Calculated properties

* barium iridium trioxide (BaIrO3) (space group P63mc), (10-10)-oriented surface, film 19.8 angstroms in thickness: HSE06 vacuum work function 3.44 eV
* Ti2Al (space group Pnma), (001) surface, 12.6 Å film: HSE06 vacuum work function 3.75 eV
* VHf2S4Te2, substitutional P impurity at the S site (next to 1 Hf and 2 V) in a sheet, sublattice concentration 1/12: HISS (remark: doubtful: this k-mesh is coarse for a metal) vacuum work function 6.36 eV
* Ru2WTi3, (110) film, approx. thickness 9 Å, Pt instead of the outermost Ru: HSEsol (remark: doubtful: this k-mesh is coarse for a metal) vacuum work function 4.73 eV
* Ni2PtFe4Mn (space group Cm), (010)-oriented surface, film 6.8 angstroms in thickness: optPBE-vdW vacuum work function 4.46 eV
* PdAuIn2 (space group P4/mmm), (110) surface, 9.4 Å film: HSE12 (remark: doubtful: the k-mesh, or the interpolation on it, may be too coarse) vacuum work function 4.46 eV
* RuAgCu2 (space group P3m1), (11-20) surface, 6.6 Å film: PBEsol vacuum work function 4.52 eV
* AuNiTi2 (space group P4mm), (110)-oriented surface, film 4.5 angstroms in thickness: BEEF-vdW vacuum work function 4.34 eV
* AlZn2Cu, (100) film, film thickness ~9 Å, plane indexed on the ordered lattice, In replacing the outermost Al atoms: HSE06 vacuum work function 4.23 eV
* Zr2SeTe3 (space group Pm), sheet, 2-layer-thick film: HSE06+D3(BJ) (remark: doubtful) vacuum work function 4.99 eV
* BiZnTi, (001) film, thickness ≈ 14 Å, indexed as {001} in the underlying tetragonal cell, As substituted for the outermost Bi: HSE03+SOC vacuum work function 3.84 eV
* Ir3Ru (space group Pm-3m), (111)-oriented surface, film 11.0 angstroms in thickness: HSE06 vacuum work function 5.34 eV
* Ta2S (space group P4/nmm), sheet, 2-layer-thick film: LDA vacuum work function 4.15 eV
* Y6P5As (space group C2/m), (010)-oriented surface, film 11.9 angstroms in thickness: HSE06 vacuum work function 3.85 eV
* Sn2RhLa (space group Cmcm), (001)-oriented surface, film 4.6 angstroms in thickness: rev-vdW-DF2 vacuum work function 3.89 eV
* AlAg6 (space group C2/m), (001)-oriented surface, film 12.6 angstroms in thickness: r2SCAN+D3(BJ)-ATM vacuum work function 4.04 eV